At the r2SCAN on HSE06 geometries level, a N–Be defect pair (N_{B}–Be_{B}) in hexagonal BN (at the measured lattice, charge 0, spin 1/2, about Cs symmetry, nucleus: N with 3 B at 1.43 to 1.44 Å, 2.89 Å from the atom with the most spin) (remark: in a test radical the isotropic part was over 25% off the all-electron value) shows a ¹⁴N isotropic hyperfine coupling constant of 2.04 MHz and a ¹⁴N anisotropic hyperfine constant b (A∥ = a + 2b) of 1.71 MHz. At the hybrid DFT (HSE06) level, an O–O defect pair (O_{N}–O_{N}) in wurtzite AlN in No. 186 (charge +1, spin 1/2, about Cs symmetry, nucleus: N with 4 Al at 1.88 to 1.89 Å, 1.88 Å from the atom with the most spin) (remark: this charge is never the stable one) shows a ¹⁴N isotropic hyperfine coupling constant of 27.2 MHz, a ¹⁴N anisotropic hyperfine constant b (A∥ = a + 2b) of 1.89 MHz, a ¹⁴N nuclear quadrupole coupling constant of -0.38 MHz, a η_Q of 0.23, a N↑ − N↓ in the atom's Voronoi cell of 0.050 electrons and a s-projected spin magnetization within the atom's PAW sphere of 0.009 electrons. At the PBEsol on HSE06 geometries level, a Be–Fe defect pair (Be_{i}–Fe_{Ga}) in wurtzite GaN in No. 186 (charge +1, spin 2, about Cs symmetry, nucleus: N with 1 Be at 1.65 Å, 3 Ga at 1.98 to 2.03 Å and 1 Fe at 2.19 Å, 2.19 Å from the atom with the most spin, mean of 2 alike) shows a ¹⁴N isotropic hyperfine coupling constant of 4.41 MHz, a ¹⁴N anisotropic hyperfine constant b (A∥ = a + 2b) of 0.90 MHz and a N↑ − N↓ in the atom's Voronoi cell of 0.076 electrons. According to PBEsol on HSE06 geometries, a Hg dopant on a Si site in beta-Si3N4 (charge -3, spin 1/2, about Cs symmetry, nucleus: N with 2 Si at 1.64 Å and 1 Hg at 2.42 Å, 2.42 Å from the atom with the most spin, mean of 2 alike) (remark: this charge is never the stable one) has a ¹⁴N isotropic hyperfine coupling constant of 4.09 MHz, a ¹⁴N anisotropic hyperfine constant b (A∥ = a + 2b) of 1.94 MHz, a ¹⁴N nuclear quadrupole coupling constant of -1.58 MHz and a N↑ − N↓ in the atom's Voronoi cell of 0.039 electrons.